When Cd1 Te2 Zn1 (01-18) [#160] (terminated by CdZnTe over Te, from the bulk band edges) is calculated with r2SCAN+rVV10, the E_vac − E_CBM is 4.02 eV.